Computed values

[r2SCAN50] Y2Ga4AlInN8 (space group Amm2): strong-absorption edge at α = 10 × 10⁴ cm⁻¹ = 5.558 eV, R at 589 nm = 12.88 %, refractive index at 589 nm = 2.120, extinction coefficient κ (λ = 589 nm) = 0.000, refractive index at 193 nm = 2.597, extinction coefficient κ (λ = 193 nm) = 0.274
[DFT (PBEsol)] BaPb2O3 (space group C2/c), at p = 2 GPa: strong-absorption edge at α = 10 × 10⁴ cm⁻¹ = 2.425 eV, R at 589 nm = 25.72 %, refractive index at 589 nm = 3.035, extinction coefficient κ (λ = 589 nm) = 0.249, refractive index at 193 nm = 1.533, extinction coefficient κ (λ = 193 nm) = 1.343